Simulation summary

harmonic transition-state theory on optB88-vdW//rev-vdW-DF2 gives SiHF(a) → SiH(a) + F(a) on the W(110) facet (remark: the same calculation in rev-vdW-DF2 missed its lab check on barriers) a log10 of the forward rate constant in s⁻¹ (200 °C) of 4.3, a log10 of the forward rate constant in s⁻¹ (300 °C) of 5.7, a log10 of the forward rate constant in s⁻¹ (400 °C) of 6.7 and a log10 of the backward rate constant in s⁻¹ (300 °C, per site at unit coverages) of 7.2. harmonic transition-state theory on RPBE//rev-vdW-DF2 predicts that the reaction Ir(acac)(CO)2* → Ir(CH3C(O)CC(CH3)O)(CO)2* + H* on Ir(111) precovered with 1.2 acac per nm² (1.61 nm² cell, acac: acetylacetonate) (remark: may be too fast, as any rise to the separated fragments isn't counted) has a log10 of the forward rate constant in s⁻¹ (200 °C) of 1.2, a log10 of the forward rate constant in s⁻¹ (300 °C) of 3.1, a log10 of the forward rate constant in s⁻¹ (400 °C) of 4.5 and a log10 of the reaction probability per collision from the gas (300 °C, if the layer doesn't block it) of -13.3. harmonic transition-state theory on rev-vdW-DF2 predicts that the reaction CH3F* → CH3* + F* on Al/Co-terminated CoAl(110) (remark: this method missed its lab check on barriers) has a log10 of the forward rate constant in s⁻¹ (200 °C) of 5.0, a log10 of the forward rate constant in s⁻¹ (300 °C) of 6.5, a log10 of the forward rate constant in s⁻¹ (400 °C) of 7.5, a log10 of the backward rate constant in s⁻¹ (300 °C, per site at unit coverages) of -6.6 and a log10 of the reaction probability per collision from the gas (300 °C) of -6.1. harmonic transition-state theory on r2SCAN+rVV10//rev-vdW-DF2 gives the reaction Ti(N(CH3)2)* → Ti* + N(CH3)2* on Si-terminated C54-TiSi2(111) (remark: the same calculation in rev-vdW-DF2 missed its lab check on barriers; the saddle has no imaginary mode on a rigid slab; the surface itself rearranges) a log10 of the forward rate constant in s⁻¹ (200 °C) of -2.5, a log10 of the forward rate constant in s⁻¹ (300 °C) of -0.1, a log10 of the forward rate constant in s⁻¹ (400 °C) of 1.6 and a log10 of the backward rate constant in s⁻¹ (300 °C, per site at unit coverages) of 5.0. harmonic transition-state theory on optB88-vdW//rev-vdW-DF2 predicts that the reaction Rh(acac)(cod)* → Rh(CH3C(O)CHC(CH2)O)(cod)* + H* on Rh(111) precovered with 2.5 CH3 per nm² (1.57 nm² cell, acac: acetylacetonate, cod: 1,5-cyclooctadiene) (remark: the same calculation in rev-vdW-DF2 missed its lab check on clean surfaces' barriers; the layer rearranges into a higher form than its reference, and a lower one may exist; the search may have missed a lower arrangement of the layer; may be too fast, as any rise to the separated fragments isn't counted) has a log10 of the forward rate constant in s⁻¹ (200 °C) of 7.9, a log10 of the forward rate constant in s⁻¹ (300 °C) of 8.8 and a log10 of the forward rate constant in s⁻¹ (400 °C) of 9.4. harmonic transition-state theory on rev-vdW-DF2 gives CHC(a) → C2(a) + H(a) on the Si-terminated (112) face of the tetragonal polymorph of WSi₂ (remark: this method missed its lab check on barriers; a much lower path may exist) a log10 of the forward rate constant in s⁻¹ (200 °C) of -4.8, a log10 of the forward rate constant in s⁻¹ (300 °C) of -1.6, a log10 of the forward rate constant in s⁻¹ (400 °C) of 0.7 and a log10 of the backward rate constant in s⁻¹ (300 °C, per site at unit coverages) of 6.2. harmonic transition-state theory on rev-vdW-DF2 gives C₂H₅(a) → CH₃CH(a) + H(a) on the Ru(101̄5) facet (remark: this method missed its lab check on barriers) a log10 of the forward rate constant in s⁻¹ (200 °C) of 9.5, a log10 of the forward rate constant in s⁻¹ (300 °C) of 10.2, a log10 of the forward rate constant in s⁻¹ (400 °C) of 10.8 and a log10 of the backward rate constant in s⁻¹ (300 °C, per site at unit coverages) of 6.9. harmonic transition-state theory on RPBE//rev-vdW-DF2 gives the reaction Ni(tmeda)Cl2* + SiI3* → Ni(tmeda)Cl* + SiClI3* on Ni/Si-terminated NiSi(111) (tmeda: tetramethylethylenediamine) (remark: the path may rise further; only an estimate, as no saddle converged) a log10 of the forward rate constant in s⁻¹ (200 °C, per site at unit coverages) of 3.6, a log10 of the forward rate constant in s⁻¹ (300 °C, per site at unit coverages) of 5.0, a log10 of the forward rate constant in s⁻¹ (400 °C, per site at unit coverages) of 6.0 and a log10 of the backward rate constant in s⁻¹ (300 °C, per site at unit coverages) of 3.5. harmonic transition-state theory on rev-vdW-DF2 gives SiH₂OC(CH₃)(CHC(CH₃)(O))(ads) → SiHOC(CH₃)(CHC(CH₃)(O))(ads) + H(ads) on Co(0001) (remark: this method missed its lab check on barriers; the barrier may be far too high, as the path may not begin at the reactant's lowest pose) a log10 of the forward rate constant in s⁻¹ (200 °C) of 10.0, a log10 of the forward rate constant in s⁻¹ (300 °C) of 10.7, a log10 of the forward rate constant in s⁻¹ (400 °C) of 11.1 and a log10 of the backward rate constant in s⁻¹ (300 °C, per site at unit coverages) of 9.5. harmonic transition-state theory on rev-vdW-DF2 gives Br atom transfer from adsorbed MoO₂Br to the Si-terminated Mo₃Si(110) surface, leaving MoO₂* (remark: this method missed its lab check on barriers) a log10 of the forward rate constant in s⁻¹ (200 °C) of 5.0, a log10 of the forward rate constant in s⁻¹ (300 °C) of 6.4, a log10 of the forward rate constant in s⁻¹ (400 °C) of 7.4 and a log10 of the backward rate constant in s⁻¹ (300 °C, per site at unit coverages) of 5.2. harmonic transition-state theory on optB88-vdW//rev-vdW-DF2 predicts that MoF₆(a) → MoF₅(a) + F(a) on the Si-terminated (112) face of the tetragonal polymorph of MoSi₂ (remark: the same calculation in rev-vdW-DF2 missed its lab check on barriers; the saddle is mainly another motion than the bond's breaking) has a log10 of the forward rate constant in s⁻¹ (200 °C) of 9.0, a log10 of the forward rate constant in s⁻¹ (300 °C) of 9.6, a log10 of the forward rate constant in s⁻¹ (400 °C) of 10.1, a log10 of the backward rate constant in s⁻¹ (300 °C, per site at unit coverages) of 0.6 and a log10 of the reaction probability per collision from the gas (300 °C) of 0.0. harmonic transition-state theory on r2SCAN+rVV10//rev-vdW-DF2 predicts that SiH₂F(a) → SiHF(a) + H(a) on the Mo(110) facet (remark: the same calculation in rev-vdW-DF2 missed its lab check on barriers) has a log10 of the forward rate constant in s⁻¹ (200 °C) of 11.3, a log10 of the forward rate constant in s⁻¹ (300 °C) of 11.5, a log10 of the forward rate constant in s⁻¹ (400 °C) of 11.7 and a log10 of the backward rate constant in s⁻¹ (300 °C, per site at unit coverages) of 8.2.